Computed values

With HSE06 on r2SCAN+rVV10 geometries, we obtain for a free-standing (101) film of 3 cation layers cut from monoclinic (P21/c) Hf0.5Zr0.5O2 (Hf and Zr in alternate planes, bare) (remark: not checked against measurements; the film left that phase as it relaxed, and what it became depends on the search) an unsigned vacuum potential jump ΔV_vac between opposite faces of 0.10 eV.